Formula; System; Functional; Remark; Result
amorphous SiO2 surface bearing 4.1 OH groups per nm²; "reaction O-[C2H6ClSi]* + MoO2Cl2 → O-MoOCl2(O[C2H6ClSi])* at a full inhibitor layer of dichlorodimethylsilane (bound by SiMe2Cl2 + H* → SiC2H6Cl* + HCl; 2.8 per nm²), less one molecule per cell,, A = 1.45 nm² per cell"; ωB97M-V//r2SCAN+rVV10; "not checked against measurements; an unconfirmed saddle; one patch of a glass that a learned potential made; the slab has a lower form"; "TS energy relative to separated reactants 1.30 eV; barrier height measured from the adsorbed state 2.01 eV"
bare Ru(0001) surface; "reaction HfI4 → HfI4* (between the inhibitors) at a full inhibitor layer of butanal (bound by butanal → C4H7O* + ½ H2; 3.8 per nm²), A = 1.57 nm² per cell"; r2SCAN+rVV10; "not checked against measurements; the inhibitors move aside, over an unknown barrier; the top may be a constrained point on the way into the layer"; "TS energy relative to separated reactants -0.32 eV; barrier height measured from the adsorbed state 0.31 eV"
amorphous Si3N4 with 4.3 NH2 and 4.3 NH per nm²; "reaction N-H* + MoCp2H2 → N-MoH(C5H5)2* + H2 (MoCp2H2 = bis(cyclopentadienyl)dihydridomolybdenum) at a full inhibitor layer of acetylacetone (enol) (bound by Hacac + NH2* → C5H7O2* + NH3; 3.4 per nm²), less one molecule per cell,, 1.16 nm² cell"; optB88-vdW//r2SCAN+rVV10; "not checked against measurements; a spectator ligand has slipped on or left its metal; an unconfirmed saddle; its edge-sharing tetrahedra may be unusually reactive; one patch of a glass that a learned potential made; the slab has a lower form"; "TS energy relative to separated reactants 2.27 eV; barrier height measured from the adsorbed state 3.20 eV; ΔETS, inhibited minus uninhibited surface, each at its best site 0.69 eV"
amorphous Al2O3 surface bearing 7.2 OH groups per nm²; "reaction O-H* + MoF6 → O-MoF5* + HF at a full inhibitor layer of bis(dimethylamino)dimethylsilane (bound by SiMe2(NMe2)2 + H* → SiC4H12N* + C2H7N; 1.8 per nm²), A = 1.11 nm² per cell"; optB88-vdW//r2SCAN+rVV10; "not checked against measurements; one patch of a glass that a learned potential made; the slab has a lower form; the top may be a constrained point on the way into the layer"; "TS energy relative to separated reactants -0.16 eV; ΔETS, inhibited minus uninhibited surface, each at its best site 0.78 eV"